crystal, symmetry, case, method, remark, result
diamond cubic silicon, -, "nitrogen at an interstitial site (N(i)), most stable geometry for each charge state", HSE06 hybrid DFT, -, "relaxation volume in charge state -1 with the Fermi level at the valence band maximum 10.2 Å^3; V_rel (q = -1, EF = CBM) 13.0 Å^3; biaxial strain coefficient of the defect formation energy ((001) plane, tensile positive), lowest value over all orientations, charge state -1, Fermi energy at the valence-band edge -79 meV/%; largest (most positive) strain derivative of the formation energy among defect orientations, (001) biaxial tension, charge state -1, Fermi level at the valence band maximum -76 meV/%; rate of change of the formation energy with uniaxial-stress tensile strain along [110], q = -1, Fermi energy at the valence band edge, lowest value over orientations -98 meV/%; formation energy change per unit tensile strain under [110] uniaxial stress, highest value over orientations, q = -1, EF at the valence band maximum 24 meV/%"
gas-phase reaction Ti(OtBu)4 → Ti(OH)(OtBu)3 + Me2C=CH2, -, -, PBE0-D3(BJ), -, "magnitude of the imaginary vibrational frequency at the first-order saddle point 952 1/cm; r‡(C···H), breaking 1.191 angstrom; r‡(O···C), breaking 2.376 angstrom; interatomic distance between oxygen and hydrogen in the transition state, for the bond that forms 1.568 angstrom"
Zr(NEtMe)4 adsorbed on bare Cu(111), -, molecularly adsorbed at 0.67 per nm², r2SCAN+rVV10, -, deformation energy of the surface 0.37 eV; deformation energy of the adsorbate 0.98 eV; ΔE_int of the deformed adsorbate and slab -3.38 eV; nonlocal vdW term of the adsorption energy -1.31 eV
"amorphous Al2O3 bearing 7.2 OH per nm², with adsorbed ClF3", -, "coverage 0.90 per nm², reacted: split into OFCl (with O from the surface, unbound) and 2 × F (on Al), 2 Cl-F bonds opened", ωB97M-V//r2SCAN+rVV10, "not checked against measurements; one small patch, and a learned potential made the glass; the surface is metastable, as it has a lower form; other products may be lower", "reaction energy for chemisorption from the gas, with reaction at the surface (negative = exothermic) -2.71 eV"
aqueous-phase ligand exchange [Cu(H2O)6]²⁺ + CH2N5⁻ → [Cu(CH2N5)(H2O)5]⁺ + H2O, -, "ligand, in any protonation state: 5-aminotetrazolate", ωB97M-V/SMD//B3LYP-D4 with no outer waters, this method missed its lab check; the method's mean absolute error on like measurements is 8.1 log units, log K for binding at 25 °C 8.6; ΔrG° at 25 °C -49.1 kJ mol⁻¹
nickel, No. 225, "Au impurity on the (111) surface, (332) vicinal, no reconstruction, step B (close-packed, triangular microfacet), 11.3 Å terraces, Au_ad on the terrace (fcc hollow), 1 Au/7.3 Å of step", r2SCAN+rVV10 on rescaled PBEsol geometries, -, "Au site moment, m(Au) 0.1 μ_B"
transition state for the gas-phase abstraction reaction SiH2I2 + H → SiHI2 + H2, -, doublet-state reaction, ωB97X-D3(BJ), -, abs(ν_imag) 896 1/cm; Σq_Hirshfeld (atoms of reactant 1) 0.00 e; spin density summed over the first reactant's atoms 0.30
cyclo[C(CH2CH3)(SiI3)CHCHCHCH] adsorbed on Si-terminated IrSi(011) (axes b < a < c), -, -, RPBE//rev-vdW-DF2, the same calculation in rev-vdW-DF2 missed its lab check, "E_ads (negative if bound) -0.06 eV; ΔE_form (ref. CH4(g), SiH4(g), HI(g), H2(g)) 6.50 eV"